| Crystal | Space group | Theory | V/N [Å³ per atom] |
|---|---|---|---|
| InAl₇N₈ | #156 | r2SCAN meta-GGA | 11.0 |